Computed values

r2SCAN-L gives intermetallic Ti$_{5}$Ru$_{4}$Al (space group P4/mmm, tetragonal) (remark: doubtful: it includes the strain energy of another functional's geometry) a formation energy from the elements of -0.7 eV/atom.
DFT-PBEsol predicts that lithium gold iodide (Li$_{3}$AuI$_{4}$) (space group Amm2, orthorhombic) (lattice fixed to that of Li$_{3}$AgI$_{4}$) has a calculated band gap E$_{g}$ of 1.6 eV.